DFT results

Calculations on tetragonal VCr2Mn (I4/mmm, tetragonal) with DFT-PBEsol yield an elastic tensor component C33 of 511.7 GPa, an elastic tensor component C44 of 95.24 GPa, a VRH Poisson's ratio of 0.302, a longitudinal wave velocity of the polycrystalline aggregate of 7.511 km/s, an isotropic aggregate V_S of 3.998 km/s and a Θ_D (elastic) of 592.7 K.
Calculations on Sc4GaC2Bi (P-6m2) with DFT-PBEsol yield an elastic tensor component C33 of 168.5 GPa, an elastic tensor component C44 of 49.40 GPa, a VRH Poisson's ratio of 0.247, a longitudinal wave velocity of the polycrystalline aggregate of 5.507 km/s, an isotropic aggregate V_S of 3.191 km/s and a Θ_D (elastic) of 405.6 K.
Calculations on Ni2AgCuIn2 (P3m1) with DFT-PBEsol yield an elastic tensor component C33 of 197.7 GPa, an elastic tensor component C44 of 26.57 GPa, a VRH Poisson's ratio of 0.418, a longitudinal wave velocity of the polycrystalline aggregate of 4.114 km/s, an isotropic aggregate V_S of 1.544 km/s and a Θ_D (elastic) of 212.3 K.
Calculations on tetragonal Pt4Ag (I4/m, tetragonal) with DFT-PBEsol yield an elastic tensor component C33 of 290.0 GPa, an elastic tensor component C44 of 94.75 GPa, a VRH Poisson's ratio of 0.390, a longitudinal wave velocity of the polycrystalline aggregate of 4.104 km/s, an isotropic aggregate V_S of 1.742 km/s and a Θ_D (elastic) of 236.3 K.
With DFT-HSE06, we obtain for CsRb2K2LiBi2 (R-3m) an elastic tensor component C33 of 24.66 GPa, an elastic tensor component C44 of 2.06 GPa, a formation energy referenced to the R-3m phases of Rb3K2LiBi2 and Cs3K2LiBi2 of -2.782 meV atom⁻¹ and a VRH Poisson's ratio of 0.307.
With DFT-r2SCAN, we obtain for tetragonal Zn4Se3Te (I-42m, tetragonal) an elastic tensor component C33 of 85.87 GPa, an elastic tensor component C44 of 40.18 GPa, a VRH Poisson's ratio of 0.294, a longitudinal wave velocity of the polycrystalline aggregate of 4.303 km/s, an isotropic aggregate V_S of 2.324 km/s and a Θ_D (elastic) of 268.1 K.
Calculations on tetragonal ScZrSe (P4/nmm, tetragonal) with DFT-PBEsol yield an elastic tensor component C33 of 172.5 GPa, an elastic tensor component C44 of 47.39 GPa, a VRH Poisson's ratio of 0.282, a longitudinal wave velocity of the polycrystalline aggregate of 5.116 km/s, an isotropic aggregate V_S of 2.818 km/s and a Θ_D (elastic) of 339.2 K.
Calculations on trigonal CrMo3C2N2 (P3m1, trigonal) with DFT-PBEsol yield an elastic tensor component C33 of 843.3 GPa, an elastic tensor component C44 of 272.1 GPa, a VRH Poisson's ratio of 0.222, a longitudinal wave velocity of the polycrystalline aggregate of 9.120 km/s, an isotropic aggregate V_S of 5.454 km/s and a Θ_D (elastic) of 848.4 K.